[optB88-vdW//rev-vdW-DF2] reaction Ru(dmpd)2* → Ru(CH3C(CH2)CHC(CH2)CH2)(dmpd)* + H* on Ru(10-15) precovered with 11.8 H per nm², 1.69 nm² cell, dmpd: 2,4-dimethylpentadienyl (remark: the same calculation in rev-vdW-DF2 missed its lab check on clean surfaces' barriers): energy of the activated complex relative to the reactant in the gas phase = -1.19 eV
[r2SCAN+rVV10//rev-vdW-DF2] reaction SiCl₄* → SiCl₃* + Cl* on Si-terminated tetragonal MoSi₂(112) precovered with 8.1 CO per nm², 1.24 nm² cell (remark: the same calculation in rev-vdW-DF2 missed its lab check on clean surfaces' barriers; the layer has a lower arrangement that the search missed; the surface itself rearranges; counts from the reactant's rearranged layer; the top may be too high, as its layer is in a higher form than the reactant's; may include a further rebuilding of the surface): energy of the activated complex relative to the reactant in the gas phase = 0.84 eV, ΔE_TS relative to the clean surface (gas-phase reference for both) = 0.32 eV
[optB88-vdW//rev-vdW-DF2] the reaction MoO2I2* → MoO2I* + I* on Mo(321) precovered with 10.8 H per nm², 1.11 nm² cell (remark: the same calculation in rev-vdW-DF2 missed its lab check on clean surfaces' barriers; the layer rearranges into a higher form than its reference, and a lower one may exist): energy of the activated complex relative to the reactant in the gas phase = -4.88 eV, ΔE_TS relative to the clean surface (gas-phase reference for both) = 1.82 eV
[RPBE//rev-vdW-DF2] surface reaction SiCl₃N(CH₃)₂_ads → SiCl₂N(CH₃)₂_ads + Cl_ads on NiSi(010) terminated by both Ni and Si atoms (axis convention b < a < c): energy of the activated complex relative to the reactant in the gas phase = 1.20 eV
[rev-vdW-DF2] SiH₄* → SiH₃* + H* over Si-terminated CoSi₂(111) in the presence of 6.3 CH₂CHCH₂ per nm², 1.12 nm² cell (remark: this method missed its lab check on clean surfaces' barriers; the barrier may be too high, as the path starts above the reactants' lowest state; the surface itself rearranges; the layer rearranges into a higher form than its reference, and a lower one may exist; the search may have missed a lower arrangement of the layer; the barrier may be too low, as DFT didn't follow the whole path): energy of the activated complex relative to the reactant in the gas phase = 2.07 eV
[r2SCAN+rVV10//rev-vdW-DF2] dissociation of adsorbed SiH(CH₃)₃ into Si(CH₃)₃* and H* on Ir(111) bearing 1.9 hexafluoroacetylacetonate per nm², 1.61 nm² cell, hfac: hexafluoroacetylacetonate (remark: the same calculation in rev-vdW-DF2 missed its lab check on clean surfaces' barriers; any barrier to entering the layer is left out; the top lies below the separated reactants or products): energy of the activated complex relative to the reactant in the gas phase = -1.18 eV
[rev-vdW-DF2] reaction NiCp(NO)* → Ni(NO)* + (Cp)* on Ni-terminated δ-Ni2Si(100) (axes b < a < c) precovered with 13.4 Si per nm², 1.05 nm² cell (remark: this method missed its lab check on clean surfaces' barriers; the barrier may be too high, as the path starts above the reactants' lowest state; the surface itself rearranges; DFT didn't follow the whole path): energy of the activated complex relative to the reactant in the gas phase = -1.23 eV
[optB88-vdW//rev-vdW-DF2] reaction HCOOH* → HCO* + OH* on Rh(111) precovered with 2.5 Me-amd per nm², 1.57 nm² cell, Me-amd: N,N'-dimethylacetamidinate (remark: the same calculation in rev-vdW-DF2 missed its lab check on clean surfaces' barriers; the barrier may be too high, as the path starts above the reactants' lowest state; any barrier to entering the layer is left out): energy of the activated complex relative to the reactant in the gas phase = -0.44 eV
[r2SCAN+rVV10//rev-vdW-DF2] reaction AlH3(N(CH3)3)* → AlH2(N(CH3)3)* + H* on Al-terminated Al3Ta(110) precovered with 5.7 I per nm², 1.4 nm² cell (remark: the same calculation in rev-vdW-DF2 missed its lab check on clean surfaces' barriers; the layer rearranges into a higher form than its reference, and a lower one may exist; any barrier to entering the layer is left out): energy of the activated complex relative to the reactant in the gas phase = -1.37 eV
[RPBE//rev-vdW-DF2] elementary step SiH₃CH₃* → CH₃* + SiH₃* on the Si-terminated tetragonal WSi₂(112) slab bearing 16.9 F per nm², 1.24 nm² cell (remark: the layer has a lower arrangement that the search missed; the barrier may be too high, as the path starts above the reactants' lowest state; the surface itself rearranges; counts from the reactant's rearranged layer; the top may be too high, as its layer is in a higher form than the reactant's; may include a further rebuilding of the surface; only an estimate, as no saddle converged): energy of the activated complex relative to the reactant in the gas phase = 6.99 eV
[r2SCAN+rVV10//rev-vdW-DF2] reaction Ru(acac)2(CO)2* → Ru(CH3C(O)CC(CH3)O)(acac)(CO)2* + H* on Al-terminated RuAl(100) precovered with 22.3 Ru per nm², 1.61 nm² cell, acac: acetylacetonate (remark: the same calculation in rev-vdW-DF2 missed its lab check on clean surfaces' barriers; the program warned about an electronic state; the search may have missed a lower arrangement of the layer): energy of the activated complex relative to the reactant in the gas phase = -4.66 eV
[optB88-vdW//rev-vdW-DF2] reaction Cu(P(CH3)3)(Cp)* → Cu(Cp)* + P(CH3)3* on Al-terminated θ-CuAl2(001) precovered with 6.0 C2H5 per nm², 1.83 nm² cell (remark: the same calculation in rev-vdW-DF2 missed its lab check on clean surfaces' barriers; the surface itself rearranges; the layer rearranges into a higher form than its reference, and a lower one may exist; the search may have missed a lower arrangement of the layer; getting through the layer probably has a higher barrier): energy of the activated complex relative to the reactant in the gas phase = 0.97 eV
[rev-vdW-DF2] elementary step TaCl₅* → TaCl₄* + Cl* on the Cl-precovered (7.9 per nm²) Si-terminated TaSi₂(101̄2) surface, 1.53 nm² cell (remark: this method missed its lab check on clean surfaces' barriers; the layer has a lower arrangement that the search missed; the saddle has no imaginary mode on a rigid slab; the surface itself rearranges; counts from the reactant's rearranged layer; the top may be too high, as its layer is in a higher form than the reactant's; may include a further rebuilding of the surface): energy of the activated complex relative to the reactant in the gas phase = 1.39 eV
[optB88-vdW//rev-vdW-DF2] AlI* dissociation to Al* + I* on O-precovered (6.6 nm⁻²) Al/Co-terminated CoAl(110), 0.91 nm² cell (remark: the same calculation in rev-vdW-DF2 missed its lab check on clean surfaces' barriers; any barrier to entering the layer is left out): energy of the activated complex relative to the reactant in the gas phase = -2.86 eV
[optB88-vdW//rev-vdW-DF2] reaction Ni(EtCp)2* → Ni(cyclo[C(CHCH3)CHCHCHCH])(EtCp)* + H* on Al/Ni-terminated NiAl(110) precovered with 1.8 CH3CH(CH2)CH3 per nm², 1.64 nm² cell (remark: the same calculation in rev-vdW-DF2 missed its lab check on clean surfaces' barriers; any barrier to entering the layer is left out): energy of the activated complex relative to the reactant in the gas phase = -0.65 eV
[r2SCAN+rVV10//rev-vdW-DF2] dissociation of adsorbed SiH₂I₂ into adsorbed SiHI₂ and H on the O-covered, Si-terminated Mo₃Si(110) surface (17.0 O nm⁻²), 1.35 nm² cell (remark: the same calculation in rev-vdW-DF2 missed its lab check on clean surfaces' barriers; the layer has a lower arrangement that the search missed; the barrier may be too high, as the path starts above the reactants' lowest state; the saddle has no imaginary mode on a rigid slab; the surface itself rearranges; counts from the reactant's rearranged layer; the top may be too high, as its layer is in a higher form than the reactant's; the search may have missed a lower arrangement of the layer; may include a further rebuilding of the surface; any barrier to entering the layer is left out; the saddle is mainly another motion than the bond's breaking): energy of the activated complex relative to the reactant in the gas phase = -0.29 eV